Simulation summary

- SiICH3 adsorbed on Si-terminated C54-TiSi2(111): rev-vdW-DF2 (remark: this method missed its lab check) formation energy relative to CH4(g), SiH4(g), HI(g) and H2(g) -1.21 eV
- Cl on O's site in amorphous Ga-Zn oxide (Ga:Zn = 1:1), at an O site originally bonded to Ga at 1.83 Å, Ga at 1.88 Å, Zn at 1.99 Å, Fermi level at the conduction band minimum, against ½Cl2 and ½O2: HISS (remark: a learned potential made the glass; not checked against measurements; one site in one model; includes a lasting rearrangement of the glass) energy of formation for charge state +1 3.12 eV
- F at an interstitial site in amorphous In-Ga-Zn oxide (In:Ga:Zn = 2:1:1 at. ratio), fluoride site at q = -1, F–Zn bond lengths 1.96 and 2.03 Å, Fermi level at the CBM, referenced to ½F2: HISS (remark: a learned potential made the glass; not checked against measurements; one site in one model) energy of formation for charge state -1 -3.62 eV
- one added water molecule (whole or as two hydroxyls) in amorphous In-Zn oxide (In:Zn = 1:5), at a site beside a void where it rests at charge 0 as two hydroxyls, with O bonded to Zn at 1.98 Å, Zn at 2.01 Å, In at 2.25 Å, and O bonded to Zn at 1.98 Å, In at 2.24 Å, Fermi level at the conduction band minimum, against water vapour: HSE06 (relaxed in HSE06) (remark: a learned potential made the glass; not checked against measurements, and a related check on crystals missed; without dispersion; one site in one model) energy of formation for charge state 0 -1.76 eV
- CH3CH2CHC* on γ-TiAl(110) with Al termination: optB88-vdW//rev-vdW-DF2 (remark: the same calculation in rev-vdW-DF2 missed its lab check) energy of formation from CH4(g) and H2(g) 3.04 eV
- H interstitial defect in the vicinity of the nitrided SiO2/4H-SiC{0001} polar-face interface, 4.9 Å into the 4H-SiC from interface 1, the Si face, (0001), of 4H-SiC against nitrided SiO2, bonded to 1 C + 1 Si at charge +1, bonded to 4 Si at charge -1, Fermi level at the VBM of 4H-SiC, against H2 molecules: HISS (remark: one site in one model; not checked against measurements) formation energy for a defect charge of +1 0.37 eV, formation energy for a defect charge of 0 3.13 eV
- N on O's site in amorphous In-Ga-Zn oxide (In:Ga:Zn = 1:1:2), at an O site originally bonded to Ga at 1.90 Å, Zn at 2.08 Å, In at 2.09 Å, Zn at 2.25 Å, Fermi level at the conduction band minimum, against ½N2 and ½O2: DFT-HSE06 (remark: a learned potential made the glass; not checked against measurements, and a related check on crystals missed; a single hole may be bound too weakly; one site in one model) energy of formation for charge state 0 4.66 eV
- Si(CH3)2(ads) on Ni(111): RPBE//rev-vdW-DF2 (remark: the same calculation in rev-vdW-DF2 missed its lab check) E_form (ref. CH4(g), SiH4(g), H2(g)) 0.19 eV
- Ir(acac) adsorbed on Ir(211), acac: acetylacetonate: rev-vdW-DF2 (remark: this method missed its lab check) formation energy relative to Ir(s), CH4(g), H2O(g) and H2(g) 3.86 eV
- F on O's site in amorphous In-Ga-Zn oxide (In:Ga:Zn = 1:4:1), at an O site originally bonded to Ga at 1.81 Å, Ga at 1.93 Å, Ga at 1.94 Å, Fermi level at the conduction band minimum, against ½F2 and ½O2: DFT-HSE06 (remark: a learned potential made the glass; not checked against measurements; one site in one model; the ion has left its site, so it's more like an interstitial near a neutral vacancy) energy of formation for charge state -1 0.75 eV
- an O vacancy near the interface of amorphous Al2O3 on amorphous InGa3Zn2O8, 1.6 Å into the amorphous InGa3Zn2O8 from interface 2, at a site bonded to 1 Ga + 2 Zn, Fermi level at the VBM of amorphous InGa3Zn2O8, against O2 molecules: DFT-HSE06 (remark: one site in one model; includes a wider rearrangement of the stack; a lower structure may be missing; not checked against measurements) formation energy for a defect charge of +2 -3.63 eV
- atomic Si adsorbed on Si-terminated CoSi2(111): RPBE//rev-vdW-DF2 (remark: the same calculation in rev-vdW-DF2 missed its lab check) energy of formation from SiH4(g) and H2(g) -0.16 eV
- C2(ads) on Co(0001): rev-vdW-DF2 (remark: this method missed its lab check) energy of formation from CH4(g) and H2(g) 3.39 eV
- CH3CHCH(ads) on Ru(10-15): RPBE//rev-vdW-DF2 (remark: the same calculation in rev-vdW-DF2 missed its lab check) energy of formation from CH4(g) and H2(g) 2.97 eV
- adsorbed Mo(C6H6) on β-phase Mo2N(001) with a mixed Mo–N termination: rev-vdW-DF2 (remark: this method missed its lab check) ΔE_f (vs. Mo(s), CH4(g), H2(g)) 6.02 eV
- atomic O adsorbate on the Al3Ta(110) surface with Al termination: optB88-vdW//rev-vdW-DF2 (remark: the same calculation in rev-vdW-DF2 missed its lab check) energy of formation from H2O(g) and H2(g) -1.73 eV
- NiCp adsorbed on Al/Ni-terminated NiAl(110) precovered with 1.8 Ni(Cp) per nm², surface cell area 1.64 nm²: rev-vdW-DF2 (remark: this method missed its lab check on clean surfaces) ΔE_f (vs. Ni(s), CH4(g), H2(g)) 5.05 eV
- a Ga vacancy near the interface of Al2O3 on GaN(0001), 4.2 Å into the GaN from interface 2, the N face, (000-1), of GaN against Al2O3, at a site bonded to 4 N, Fermi level at the VBM of GaN, against α-Ga: HISS (remark: one site in one model; a broken-symmetry spin state; a hybrid's energy for a metal is a doubtful reference; not checked against measurements) formation energy for a defect charge of +1 6.72 eV
- SiOH on Si-terminated Mo5Si3(110): optB88-vdW//rev-vdW-DF2 (remark: the same calculation in rev-vdW-DF2 missed its lab check) E_form (ref. H2O(g), SiH4(g), H2(g)) -1.34 eV
- Al(Me-amd)Cl adsorbed on Al-terminated RuAl(100), Me-amd: N,N'-dimethylacetamidinate: RPBE//rev-vdW-DF2 (remark: the same calculation in rev-vdW-DF2 missed its lab check) E_f [Al(s)/CH4(g)/NH3(g)/HCl(g)/H2(g) references] 3.19 eV
- N on O's site in amorphous In-Ga-Zn oxide (In:Ga:Zn = 2:2:1), at an O site originally bonded to Ga at 1.86 Å, Ga at 1.92 Å, In at 2.17 Å, Fermi level at the conduction band minimum, against ½N2 and ½O2: DFT-r2SCAN (remark: a learned potential made the glass; not checked against measurements, and a related check on crystals missed; a single hole may be bound too weakly; one site in one model) energy of formation for charge state 0 4.53 eV
- Mo(CH3)Cl3 adsorbed on Mo(111): rev-vdW-DF2 (remark: this method missed its lab check; some starts fell apart, so it may be short-lived) formation energy relative to Mo(s), CH4(g), HCl(g) and H2(g) -5.51 eV
- F on O's site in amorphous In-Zn oxide (In:Zn = 1:2), at an O site originally bonded to Zn at 1.95 Å, Zn at 1.98 Å, In at 2.17 Å, In at 2.28 Å, Fermi level at the conduction band minimum, against ½F2 and ½O2: HISS (remark: a learned potential made the glass; not checked against measurements; one site in one model) energy of formation for charge state +1 -1.35 eV, energy of formation for charge state -1 0.89 eV
- Ta(HI)(NH)I2 adsorbed on N-terminated ε-TaN(10-11): optB88-vdW//rev-vdW-DF2 (remark: the same calculation in rev-vdW-DF2 missed its lab check; some starts fell apart, so it may be short-lived) formation energy relative to Ta(s), HI(g), NH3(g) and H2(g) -6.28 eV
- interstitial O in a-InGaZnO4 at a reduced density of 4.75 g/cm³, site forming a peroxide in charge state 0, one O bonded to Zn (1.92 Å) and In (2.20 Å), the other to two In (2.14 and 2.31 Å), Fermi level at the CBM, relative to ½O2: DFT-r2SCAN (remark: a learned potential made the glass; not checked against measurements, and a related check on crystals missed; one site in one model) energy of formation for charge state -2 -0.76 eV
- an O vacancy near the interface of SiO2 on GaN(1-100), 0.7 Å into the amorphous SiO2 from interface 2, at a site bonded to 1 Ga + 1 Si, Fermi level at the VBM of GaN, against O2 molecules: DFT-HSE06 (remark: one site in one model; not converged with the cell's size; not checked against measurements) formation energy for a defect charge of +2 1.26 eV, formation energy for a defect charge of +1 3.13 eV
- OSiO on Si-terminated tetragonal WSi2(112): rev-vdW-DF2 (remark: this method missed its lab check; the surface itself rearranges) E_form (ref. H2O(g), SiH4(g), H2(g)) -2.75 eV
- H at an interstitial site in amorphous In-Ga-Zn oxide (In:Ga:Zn = 2:1:2 at. ratio), mean over 3 sites with 2 Ga around the site, Fermi level at the conduction band minimum, against ½H2: DFT-HSE06 (remark: a learned potential made the glass; not checked against measurements) energy of formation at charge -1, taking only the hydride form for charge -1 1.63 eV
- O-site Cl dopant in amorphous InGaZnO (In/Ga/Zn = 4/2/3), for E_F at the conduction band minimum and ½Cl2 and ½O2 reservoirs, at the oxygen site formerly bound to indium at 2.10, 2.11 and 2.18 Å: HISS (remark: a learned potential made the glass; not checked against measurements; one site in one model; may include the glass's own relaxation; includes a lasting rearrangement of the glass) energy of formation for charge state -1 3.29 eV
- WC [P-6m2], neutral W vacancy, rich limits set by the pure elements or spontaneous vacancies, ignoring other compounds: RPBE on r²SCAN geometries (remark: not checked against measurements) formation energy under W-rich conditions 6.06 eV, formation energy under C-rich conditions 5.66 eV
- O vacancy near the interface of HfO2/SiO2 on the (110) surface of Si, 2.9 Å into the amorphous HfO2 from interface 2, the first interface of SiO2 with HfO2, at a site bonded to 4 Hf, Fermi level at the VBM of Si, against O2 molecules: HISS (remark: one site in one model; the defect moves or rebonds away from this site; a lower structure may be missing; not checked against measurements) formation energy for a defect charge of +2 2.15 eV
- adsorbed SiH2CH3 on the silicon-terminated (210) surface of HfSi (indexed with b < c < a): r²SCAN+rVV10//rev-vdW-DF2 (remark: the same calculation in rev-vdW-DF2 missed its lab check) E_form (ref. CH4(g), SiH4(g), H2(g)) -0.95 eV